DFT results

Calculations on a CsCl-type NdCd(110) contact on cubic NaCl(100), lattice match 2 with r2SCAN+rVV10 with HSE06 band edges (remark: this method failed a lab check: a barrier's change between two metals on one substrate; 4f levels left out) yield an electron Schottky barrier of 1.48 eV and a hole Schottky barrier of 5.21 eV.
Calculations on zircon-type HfSiO4(100) on a hexagonal WSe2(0001) substrate with r2SCAN+rVV10 yield a work of separation of 0.379 J/m^2, a shortest interatomic distance across the interface of 3.04 Å and an interfacial dipole of 0.180 eV.
Calculations on the 2D heterostructure SiH/ZrSe2 with r2SCAN+rVV10 with HSE06 band edges (remark: this method failed a lab check: barrier for holes) yield a band offset VBM(bottom layer) − VBM(top layer) of -0.462 eV.
With HSE06 + SOC, we obtain for the InGaAs (In fraction 0.875)/In0.75Al0.25As0.5P0.5 interface (substrate: In0.75Al0.25As(001)) a band offset CBM(second layer) − CBM(first layer) of 0.551 eV, a band offset VBM(first layer) − VBM(second layer) of 0.305 eV, a computed band gap of the first layer of 0.353 eV and a computed band gap of the second layer of 1.21 eV.
With r2SCAN+rVV10 with HSE06 band edges, we obtain for P63mc CdS(11-20) on Ia-3 Sc2O3(100) a band offset VBM(film) − VBM(substrate) of 1.16 eV and a band offset CBM(film) − CBM(substrate) of -2.33 eV.
With HSE06 + SOC, we obtain for the SiSn (Sn fraction 0.09375)/Si interface (substrate: Si0.75Ge0.25(110)) a band offset CBM(second layer) − CBM(first layer) of 0.0303 eV, a band offset VBM(first layer) − VBM(second layer) of 0.292 eV and a computed band gap of the second layer of 1.05 eV.
With DFT-r2SCAN, we obtain for the (11-20) surface of HfRe3CoIr3 (space group P-6m2) a work function Φ of 4.35 eV.
With r2SCAN+rVV10, we obtain for the monolayer GeSe/ZrN(100) interface an unrelaxed interfacial cleavage energy of 1.16 J/m^2, an interfacial spacing of 3.02 Å, a work function Φ of the contact of 2.20 eV and a VL shift on addition of the two-dimensional layer of 1.47 eV.